First-principles data

Calculations on Fe3Co4Ga (space group P-4m2) with r2SCAN yield a crystal density of 8.51 g/cm³, an E_hull (compound itself excluded from the hull) of 162 meV atom⁻¹, a cohesive energy of 4.55 eV/atom and a D(EF) of 0.61 per eV per atom. With r2SCAN, we obtain for AlGe (space group P63/mmc) a crystal density of 3.64 g/cm³, an E_hull (compound itself excluded from the hull) of 242 meV atom⁻¹, a cohesive energy of 3.49 eV/atom and a D(EF) of 0.37 per eV per atom. With optB86b-vdW, we obtain for orthorhombic SiSe (silicon monoselenide) (space group Pnma, No. 62) a crystal density of 4.13 g/cm³, an E_hull (compound itself excluded from the hull) of 148 meV atom⁻¹ and a D(EF) of 0.03 per eV per atom. With r2SCAN, we obtain for monoclinic double perovskite Sr2ScNbO6 a crystal density of 5.19 g/cm³, an E_hull (compound itself excluded from the hull) of -64 meV atom⁻¹ and a cohesive energy of 6.53 eV/atom. Calculations on orthorhombic lanthanum indate with r2SCAN+rVV10 yield a crystal density of 7.19 g/cm³, an E_hull (compound itself excluded from the hull) of -39 meV atom⁻¹ and a cohesive energy of 5.95 eV/atom. With r2SCAN, we obtain for LaCrO3 (space group Pnma) a crystal density of 6.76 g/cm³, an E_hull (compound itself excluded from the hull) of -128 meV atom⁻¹ and a cohesive energy of 6.37 eV/atom. When LaCrO3 (Pnma) is measured, the density is 6770 kg/m³, or 6.77 g/cm³ (298 K, from lattice constants). With r2SCAN+U, we obtain for tetragonal Ba2GdCu3O6 (space group P4/mmm, No. 123) a crystal density of 6.70 g/cm³ and an E_hull (compound itself excluded from the hull) of -14 meV atom⁻¹. With r2SCAN, we obtain for Ti4NbC3N2 (space group R-3m) a crystal density of 5.73 g/cm³, an E_hull (compound itself excluded from the hull) of 10 meV atom⁻¹, a cohesive energy of 7.07 eV/atom and a D(EF) of 0.29 per eV per atom. Calculations on Zn3Mn9O16 (space group P-4m2) with r2SCAN yield a crystal density of 5.18 g/cm³, an E_hull (compound itself excluded from the hull) of 1 meV atom⁻¹ and a cohesive energy of 4.83 eV/atom. With r2SCAN+U, we obtain for trigonal Bi2FeO6 (space group P321, No. 150) a crystal density of 8.14 g/cm³, an E_hull (compound itself excluded from the hull) of 42 meV atom⁻¹ and a D(EF) of 0.19 per eV per atom. With r2SCAN+rVV10, we obtain for CuHg2GaS4 (space group I-4) a crystal density of 6.35 g/cm³, an E_hull (compound itself excluded from the hull) of 20 meV atom⁻¹ and a cohesive energy of 3.08 eV/atom. Calculations on chalcopyrite lithium indium diselenide with r2SCAN+rVV10 yield a crystal density of 4.48 g/cm³, an E_hull (compound itself excluded from the hull) of -57 meV atom⁻¹ and a cohesive energy of 3.44 eV/atom. In experiments on LiInSe2 (orthorhombic, Pna21), the density is 4.47 g/cm³. Calculations on LaYO3 (space group R3c) with r2SCAN yield a crystal density of 5.82 g/cm³, an E_hull (compound itself excluded from the hull) of 30 meV atom⁻¹ and a cohesive energy of 7.06 eV/atom. Calculations on In4Se3 (space group Pnnm) with PBEsol yield a crystal density of 6.11 g/cm³, an E_hull (compound itself excluded from the hull) of 9 meV atom⁻¹ and a D(EF) of 0.00 per eV per atom. With r2SCAN, we obtain for tetragonal HgCd4S5 (space group I-4m2, No. 119) a crystal density of 5.28 g/cm³, an E_hull (compound itself excluded from the hull) of 10 meV atom⁻¹ and a cohesive energy of 2.64 eV/atom. When HgCd4S5 (phase not stated) is measured, the density is 5.492 g/cm³ (orthorhombic, X-ray density from lattice parameters). Calculations on orthorhombic Li2Pd2Ge (space group Immm, No. 71) (NSP calculation) with r2SCAN yield a crystal density of 6.30 g/cm³, a cohesive energy of 3.46 eV/atom and a D(EF) of 0.364 per eV per atom.